DFT results

Ir₂NiOs [I-4m2, #119] was studied in r2SCAN, where its mean atomic volume equals 13.4 Å³/atom.